(100)-oriented type-II clathrate silicon surface (Fd-3m) | DFT-r2SCAN | E_surf: 1.21 J/m² [measured: Si (diamond, Fd-3m): surface energy 1.36 J/m² (single crystal, (100) face)]
(0001)-oriented Zn3Co surface (P6_3/mmc) | DFT-r2SCAN | E_surf: 1.09 J/m²